First-principles data

## YInTeS in R3m
r2SCAN+rVV10 results
zz component of the Te electric-field-gradient tensor in its principal axis system: 6.41 ×10²¹ V/m²
asymmetry parameter η of the Te EFG tensor: 0.00
zz component of the S electric-field-gradient tensor in its principal axis system: -0.022 ×10²¹ V/m²
asymmetry parameter η of the S EFG tensor: 0.00
magnitude of CQ(S): 0.036 MHz
highest S NQR frequency: 0.018 MHz

## CaZn13 in Fm-3c, No. 226
r²SCAN results
zz component of the Ca electric-field-gradient tensor in its principal axis system: 0.00 ×10²¹ V/m²

## Li2SiZn in P63/mmc, No. 194
r²SCAN results
zz component of the Li electric-field-gradient tensor in its principal axis system: -0.01 ×10²¹ V/m²
zz component of the Zn electric-field-gradient tensor in its principal axis system: 11.1 ×10²¹ V/m²
asymmetry parameter η of the Zn EFG tensor: 0.00
magnitude of CQ(Zn): 32.8 MHz
highest Zn NQR frequency: 9.83 MHz
zz component of the Si electric-field-gradient tensor in its principal axis system: 0.19 ×10²¹ V/m²

## Ca2PdPt3Zn4 in P-4m2, No. 115
r²SCAN results
zz component of the Ca electric-field-gradient tensor in its principal axis system: 0.93 ×10²¹ V/m²
asymmetry parameter η of the Ca EFG tensor: 0.44
magnitude of CQ(Ca): 0.915 MHz
highest Ca NQR frequency: 0.192 MHz
zz component of the Pd electric-field-gradient tensor in its principal axis system: 9.68 ×10²¹ V/m²
asymmetry parameter η of the Pd EFG tensor: 0.00